Simulation summary

PBE gives LiIn3Ga3Bi (P4mm) a density of states within about 0.2 eV of the Fermi energy of 0.416 states/eV per atom.

r2SCAN gives rutile VO₂ a density of states within about 0.2 eV of the Fermi energy of 0.429 states/eV per atom, a spin polarization near the Fermi level of 100 % and a highest spin moment of any atom of 1.104 μ_B.

LDA predicts that Co4Ni3Cu (Pmmm) (+1.5% uniaxial strain along [010]) has a density of states within about 0.2 eV of the Fermi energy of 1.189 states/eV per atom, a spin polarization near the Fermi level of -71.18 %, a highest spin moment of any atom of 1.636 μ_B, a total energy per atom referenced to zero strain of 1.409 meV atom⁻¹ and a tension-positive uniaxial stress of 3.252 GPa.

PBEsol gives Fe₅Pt₂Ni₃ (P4/mmm) ((001) in-plane biaxial strain of -0.5%) a density of states within about 0.2 eV of the Fermi energy of 0.708 states/eV per atom, a spin polarization near the Fermi level of -45.77 %, a highest spin moment of any atom of 2.694 μ_B, a total energy per atom referenced to zero strain of 0.611 meV atom⁻¹ and a ⟨σ∥⟩ (tension positive) of -1.629 GPa.

PW91 predicts that ordered Sn₀.₁₂₅Ge₀.₈₇₅ (Cm) has a density of states within about 0.2 eV of the Fermi energy of 0.045 states/eV per atom.

rVV10 predicts that SbTaS₄ (P6̄m2) has a density of states within about 0.2 eV of the Fermi energy of 0.638 states/eV per atom, a Hill shear modulus of 18.61 GPa, a Hill Young's modulus EH of 49.12 GPa, an elastic constant C11 of 139.8 GPa, an elastic constant C12 of 46.44 GPa and an elastic constant C13 of 14.69 GPa.

PBE+D3 gives InAs (P4/mmm) a density of states within about 0.2 eV of the Fermi energy of 0.520 states/eV per atom and a Fermi-surface average of vF of 10.77 10⁵ m/s.

vdW-DF2 predicts that ordered Zr₀.₅Ti₀.₅Si₂ (F222) (sheared by +2.25% between the [010] and [100] axes) has a density of states within about 0.2 eV of the Fermi energy of 0.396 states/eV per atom, a total energy per atom referenced to zero strain of 1.993 meV atom⁻¹ and a stress in shear of 1.702 GPa.

LDA gives AlW₂Mo₃ (Pm) (ε_biax = +2% in the (100) plane, all other strains zero) a density of states within about 0.2 eV of the Fermi energy of 0.588 states/eV per atom.

PBE+D3(BJ) gives SnReS2Se2 (P3m1) a density of states within about 0.2 eV of the Fermi energy of 0.469 states/eV per atom.

r2SCAN+rVV10 gives ordered Ba₀.₅Sr₀.₅PbO₃ (P4mm) a density of states within about 0.2 eV of the Fermi energy of 0.150 states/eV per atom.

PBEsol predicts that a 2D slab of Fe₂SbPSe₆ has a density of states within about 0.2 eV of the Fermi energy of 0.870 states/eV per atom, a spin polarization near the Fermi level of -76.42 % and a highest spin moment of any atom of 0.770 μ_B.